Calculated properties

According to r2SCAN, I1 K1 O6 Rh1 [P312, No. 149] has a m$_e$* of 6.40 mₑ.
At the r2SCAN level, Ag1 O5 Se1 Ta1 [Pbcm, No. 57] shows a m$_e$* of 1.00 mₑ.
According to r2SCAN, Lu1 O6 Sb1 Sr2 [C2/m, No. 12] has a m$_e$* of 0.41 mₑ.
At the r²SCAN+rVV10 level, KBa2Br5 [Immm] shows a m$_e$* of 0.41 mₑ.
According to r2SCAN, BeZnSn2As4 [I-42m] has a m$_e$* of 0.14 mₑ.
According to r²SCAN+rVV10, C$_{16}$H$_{13}$FO$_2$S [P-1, No. 2] has a m$_e$* of 13.00 mₑ.
According to r2SCAN, Cu1 Pb1 Sc1 Se3 [Cmcm, No. 63] has a m$_e$* of 0.65 mₑ.
According to r2SCAN, As1 In1 Li2 S4 [Imma, No. 74] has a m$_e$* of 0.55 mₑ.
According to r2SCAN, tribarium silicate (Ba$_3$SiO$_5$) [I4/mcm, No. 140] has a m$_e$* of 1.80 mₑ.
At the r²SCAN+rVV10 level, Cs1 I4 Rb1 Sn1 [I4mm, No. 107] shows a m$_e$* of 0.21 mₑ.
According to r2SCAN, Li1 Pt1 Sn1 Y1 [F-43m, No. 216] has a m$_e$* of 0.93 mₑ.
According to r2SCAN, Ba2 O6 Sc2 Sr1 [I4/mmm, No. 139] has a m$_e$* of 1.40 mₑ.
According to r²SCAN+rVV10, Dy1 Rb1 S2 [R-3m, No. 166] has a m$_e$* of 0.53 mₑ.
At the r²SCAN+rVV10 level, Br8 Cd3 In2 [C2/m, No. 12] shows a m$_e$* of 0.53 mₑ.
At the r²SCAN+rVV10 level, LiSrYSe3 [C2/m] shows a m$_e$* of 0.41 mₑ.
According to r2SCAN, lithium titanium silicate (Li$_2$TiSiO$_5$) [P4/nmm, No. 129] has a m$_e$* of 3.10 mₑ.
At the r²SCAN+rVV10 level, Gd1 Rb1 Te2 [R-3m, No. 166] shows a m$_e$* of 0.64 mₑ.
At the r²SCAN+rVV10 level, As1 Hg1 [R-3m, No. 166] shows a m$_e$* of 0.19 mₑ.
At the r²SCAN+rVV10 level, Cs3 Pr1 Se6 Y2 [C2/m, No. 12] shows a m$_e$* of 0.49 mₑ.
At the r2SCAN level, Na2PrHoS4 [P2/m] shows a m$_e$* of 0.58 mₑ.
According to r2SCAN, Cr4 Gd1 O16 Rb5 [P2/m, No. 10] has a m$_e$* of 6.60 mₑ.
According to r2SCAN, RbIrS2 [R3m] has a m$_e$* of 0.47 mₑ.
According to r²SCAN+rVV10, C$_{10}$H$_9$NO$_6$ [P-1, No. 2] has a m$_e$* of 19.00 mₑ.
At the r²SCAN+rVV10 level, Ge1 P1 Sb1 [Pm, No. 6] shows a m$_e$* of 0.36 mₑ.
According to r²SCAN+rVV10, C$_6$H$_6$ClN$_5$ [P2$_1$, No. 4] has a m$_e$* of 6.40 mₑ.
According to r2SCAN, full-Heusler Fe$_2$NbAl has a m$_e$* of 0.42 mₑ.
According to r2SCAN, C3 Ca3 Ir1 N3 [P6$_3$/m, No. 176] has a m$_e$* of 0.72 mₑ.
According to r²SCAN+rVV10, cubic perovskite RbPbCl3 [Pm-3m] has a m$_e$* of 0.33 mₑ.
According to r²SCAN+rVV10, Fr2 I6 La1 Tl1 [Fm-3m, No. 225] has a m$_e$* of 49.00 mₑ.
According to r²SCAN+rVV10, C17H10BrNO4 [P21] has a m$_e$* of 19.00 mₑ.
At the r2SCAN level, Os1 Ru1 Te4 [P2/m, No. 10] shows a m$_e$* of 0.77 mₑ.
According to r²SCAN+U, Co2 Fe3 Mn1 O24 P6 [R3, No. 146] has a m$_e$* of 22.00 mₑ.